Computed values

When a (131) slab of V5Ge [Cmmm, No. 65] is calculated with r²SCAN, the specific surface energy is 2.44 J m⁻².
We ran r2SCAN+rVV10 on stannite SnCdCu2Te4 and found that its CB to CB+1 separation ΔE at the CBM k-point is 1.61 eV, its smallest energy separation to the next band among states near the valence band maximum is 0.00 eV, its mh* along the lightest direction is 0.54 m_0, its effective hole mass mh* along the direction of largest mass is 0.55 m_0, its energy separation between the VBM and the opposite-spin valence band edge is 0.00 eV and its energy separation between the highest and second-highest valence bands at the VBM k-point is 0.00 eV.